Calculated properties

We ran r2SCAN-D4//ωB97X-D3(BJ) on the reactant complex of the gas-phase ligand exchange AlF3 + SiH2Cl2 → AlClF2 + SiH2ClF (singlet) (remark: not checked against measurements) and found that its enthalpy at 298 K relative to the separated reactants is -61.3 kJ/mol.
When an intermediate of the gas-phase ligand exchange Al(CH3CH(CH3)O)(CH3)2 + AlH3 → AlH(CH3)2 + AlH2(CH3CH(CH3)O) (singlet, with both the old and the new bonds) is calculated with r2SCAN-D4//ωB97X-D3(BJ) (remark: not checked against measurements), the enthalpy at 298 K relative to the separated reactants is -198.4 kJ/mol.
When an intermediate of the gas-phase insertion HfF4 + SiCl2 → Hf(SiCl2F)F3 (singlet, with both the old and the new bonds) is calculated with ωB97M-V//ωB97X-D3(BJ) (remark: not checked against measurements), the enthalpy at 298 K relative to the separated reactants is -103.1 kJ/mol.
We ran PBE0-D3(BJ)//ωB97X-D3(BJ) on the reactant complex for gas-phase oxidative addition of HCl to CuCl to give CuHCl2 (2S+1 = 1) (remark: not checked against measurements) and found that its enthalpy at 298 K relative to the separated reactants is -81.3 kJ/mol.
When the reactant complex of the gas-phase silylation CuCl + SiH4 → Cu(SiH3) + HCl (singlet) is calculated with r2SCAN-D4//ωB97X-D3(BJ) (remark: not checked against measurements), the enthalpy at 298 K relative to the separated reactants is -119.2 kJ/mol.
We ran r2SCAN-D4//ωB97X-D3(BJ) on an intermediate of the gas-phase ligand exchange MoO2Cl2 + Al(N(CH3)2)3 → MoO2(N(CH3)2)Cl + Al(N(CH3)2)2Cl (2S+1 = 1, both reactant-side and product-side bonds present) (remark: not checked against measurements) and found that its enthalpy at 298 K relative to the separated reactants is -131.3 kJ/mol.
When the product complex of the gas-phase reaction CH3CH2SH + Si(OCH3)(OSiH3)3 → Si(OH)(OSiH3)3 + CH3CH2SCH3 (singlet; second reactant: a molecular model of a methoxy group; surface modeled: silica) is calculated with r2SCAN-D4//ωB97X-D3(BJ) (remark: not checked against measurements), the enthalpy at 298 K relative to the separated reactants is -81.8 kJ/mol.
When the encounter complex for gas-phase conversion of Nb(CH3)3Cl2 and AlH3 into NbH(CH3)2Cl2 and AlH2(CH3) by ligand exchange (2S+1 = 1) is calculated with r2SCAN-D4//ωB97X-D3(BJ) (remark: not checked against measurements), the enthalpy at 298 K relative to the separated reactants is -104.9 kJ/mol.
We ran r2SCAN-D4//ωB97X-D3(BJ) on the reactant complex of the gas-phase ligand exchange Rh(C2H4)2(acac) + AlH3 → RhH(C2H4)2 + AlH2(acac) (singlet; acac: acetylacetonate) (remark: not checked against measurements) and found that its enthalpy at 298 K relative to the separated reactants is -80.7 kJ/mol.
We ran PBE0-D3(BJ)//ωB97X-D3(BJ) on the reactant complex of the gas-phase ligand exchange IrCl(CO)3 + AlH3 → IrH(CO)3 + AlH2Cl (singlet) (remark: not checked against measurements) and found that its enthalpy at 298 K relative to the separated reactants is -52.0 kJ/mol.
When an intermediate of the gas-phase oxidative addition IrCp(CO) + SiH2Cl2 → IrH(SiHCl2)Cp(CO) (triplet, with both the old and the new bonds, off the path) is calculated with PBE0-D3(BJ)//ωB97X-D3(BJ) (remark: not checked against measurements; strong spin-orbit coupling is left out), the enthalpy at 298 K relative to the separated reactants is -28.4 kJ/mol.
When the entrance complex for the Al(CH3)2 + HCl abstraction channel of the gas-phase H + Al(CH3)2Cl reaction (2S+1 = 2) is calculated with r2SCAN-D4//ωB97X-D3(BJ) (remark: not checked against measurements), the enthalpy at 298 K relative to the separated reactants is -50.8 kJ/mol.
When the product complex of the gas-phase protolysis Cu(Me-amd) + HCl → CuCl + HMe-amd (singlet; HMe-amd: N,N'-dimethylacetamidine, Me-amd: N,N'-dimethylacetamidinate) is calculated with PW6B95-D3(BJ)//ωB97X-D3(BJ) (remark: not checked against measurements), the enthalpy at 298 K relative to the separated reactants is -267.9 kJ/mol.
When the product complex of the gas-phase reaction HfI4 + Si(OCH3)(OSiH3)3 → Hf(OSi(OSiH3)3)I3 + CH3I (singlet; second reactant: a molecular model of a methoxy group; surface modeled: silica) is calculated with PBE0-D3(BJ)//ωB97X-D3(BJ) (remark: not checked against measurements), the enthalpy at 298 K relative to the separated reactants is -107.9 kJ/mol.
We ran PW6B95-D3(BJ)//ωB97X-D3(BJ) on the encounter complex for gas-phase conversion of MoO2I2 and AlH3 into MoH(O)2I and AlH2I by ligand exchange (2S+1 = 1) (remark: not checked against measurements) and found that its enthalpy at 298 K relative to the separated reactants is -91.8 kJ/mol.
When the reactant complex of the gas-phase oxidative addition RhCp + HI → RhHCpI (spin triplet) is calculated with r2SCAN-D4//ωB97X-D3(BJ) (remark: not checked against measurements), the enthalpy at 298 K relative to the separated reactants is -97.5 kJ/mol.
When the encounter complex for gas-phase conversion of CuCl and Si2H6 into CuH and SiH3SiH2Cl by ligand exchange (2S+1 = 1) is calculated with ωB97M-V//ωB97X-D3(BJ) (remark: not checked against measurements), the enthalpy at 298 K relative to the separated reactants is -101.1 kJ/mol.
We ran r2SCAN-D4//ωB97X-D3(BJ) on the pre-reaction complex of the gas-phase insertion ZnCl2 + SiF2 → Zn(SiClF2)Cl (2S+1 = 1) (remark: not checked against measurements) and found that its enthalpy at 298 K relative to the separated reactants is -44.0 kJ/mol.
When the reactant complex of the gas-phase reaction Hf(CH3CH2NCH3)4 + SiH3OH → Hf(CH3CH2NCH3)3(OSiH3) + CH3CH2NHCH3 (singlet; second reactant: a molecular model of a lone silanol, in its smallest model; surface modeled: silica) is calculated with ωB97M-V//ωB97X-D3(BJ) (remark: not checked against measurements), the enthalpy at 298 K relative to the separated reactants is -66.2 kJ/mol.
We ran ωB97M-V//ωB97X-D3(BJ) on the reactant complex of the gas-phase abstraction Ru(cymene)(chd) + H → Ru(cyclo[C(CH(CH3)2)CHCHC(CH2)CHCH])(chd) + H2 (doublet; chd: 1,3-cyclohexadiene, cymene: p-cymene) (remark: not checked against measurements) and found that its enthalpy at 298 K relative to the separated reactants is 0.6 kJ/mol.
When the product complex of the gas-phase abstraction Pt(acac)2 + OH → Pt(CH3C(O)CHC(CH2)O)(acac) + H2O (doublet; acac: acetylacetonate) is calculated with r2SCAN-D4//ωB97X-D3(BJ) (remark: not checked against measurements), the enthalpy at 298 K relative to the separated reactants is -135.1 kJ/mol.
When the reactant complex of the gas-phase reaction Hf(CH3)2Cp2 + Si(O)(OSiH3)2 → Hf(OSi(CH3)(OSiH3)2)(CH3)Cp2 (singlet; second reactant: a molecular model of a silanone, which is an Si=O; surface modeled: silica) is calculated with PW6B95-D3(BJ)//ωB97X-D3(BJ) (remark: not checked against measurements), the enthalpy at 298 K relative to the separated reactants is -94.2 kJ/mol.
When the reactant complex of the gas-phase abstraction Ru(dmpd)2 + CH3 → Ru(CH3C(CH2)CHC(CH2)CH2)(dmpd) + CH4 (doublet; dmpd: 2,4-dimethylpentadienyl) is calculated with PW6B95-D3(BJ)//ωB97X-D3(BJ) (remark: not checked against measurements), the enthalpy at 298 K relative to the separated reactants is -3.3 kJ/mol.
We ran ωB97M-V//ωB97X-D3(BJ) on the product-side complex in the gas-phase protolytic ligand exchange Rh(CH2CHCH2)(CO)2 + HCl → RhCl(CO)2 + CH3CHCH2 (2S+1 = 1) (remark: not checked against measurements) and found that its enthalpy at 298 K relative to the separated reactants is -90.4 kJ/mol.